First-principles data

Formula, System, Theory, Remark, O–Ga bond length [Å], O–In bond length [Å], Surface–adsorbate O–Al bond length [Å]
amorphous InGaZnO₄ with 6.9 OH groups/nm², "surface O atom (bonded to Ga and In, and to Al of the adsorbate; 0.4 Å below the adsorbate-free surface's top heavy atom) beside the adsorbed product of the step O-AlMe(OiPr)* + H2O → O-Al(OH)(OiPr)* + CH4 (earlier: AlMe2(OiPr) monomer binds at O-H and loses Me as CH4), surface concentration Γ = 0.86 nm⁻²", r2SCAN+rVV10, "one small patch, and a learned potential made the glass; the surface is metastable, as it has a lower form; the product may have lower forms", 1.98, 2.09, 1.78